Within r²SCAN, a neutral vacancy on the Cd sublattice (site 1 of 5) in Cd<sub>5</sub>Se<sub>3</sub>Te<sub>4</sub>Zn<sub>2</sub> (space group No. 160) (42-atom simulation cell) is found to have a calculated maximum gap around the Fermi energy of 1.170 eV and a calculated highest occupied to lowest unoccupied eigenvalue gap of 0.000 eV.